| crystal | space group | functional | remark | ratio of bulk modulus to shear modulus | speed of longitudinal sound waves [km/s] | vt [km/s] | mean sound velocity vm [km/s] | Debye characteristic temperature [K] | minimum lattice thermal conductivity [W/mK] |
|---|---|---|---|---|---|---|---|---|---|
| Ti5RhGa2 | I4/mmm | r2SCAN | metallic, and in good metals electrons carry most of the heat | 2.53 | 5.72 | 2.91 | 3.26 | 389 | 1.0 |
| La5CuAg4 | P4/mmm | r2SCAN | metallic, and in good metals electrons carry most of the heat | 2.94 | 3.29 | 1.59 | 1.79 | 178 | 0.40 |
| ScZr4S8 | R-3m | r2SCAN | metallic, and in good metals electrons carry most of the heat | 1.47 | 5.62 | 3.35 | 3.71 | 398 | 0.89 |
| Ba2GaSbAs | P21/m | r2SCAN+rVV10 | metallic, and in good metals electrons carry most of the heat | 2.07 | 2.99 | 1.62 | 1.81 | 165 | 0.33 |
| La6RuRh2Pd | R3 | r2SCAN | metallic, and in good metals electrons carry most of the heat | 2.97 | 3.12 | 1.50 | 1.69 | 162 | 0.35 |
| Cs2PoF6 | P-3m1 | r2SCAN | - | 2.04 | 2.71 | 1.48 | 1.65 | 179 | 0.42 |
| La4MnSe7 | Cm | r2SCAN+rVV10 | - | 2.49 | 3.90 | 2.00 | 2.24 | 219 | 0.48 |
| scheelite thulium vanadate | - | r2SCAN | - | 2.45 | 6.11 | 3.14 | 3.52 | 466 | 1.4 |